Calculated properties

The (10-1) surface of monoclinic SnZrK$_2$Te$_4$ [P2/c] was studied in r2SCAN+rVV10, where its surface formation energy equals 0.3 J m⁻².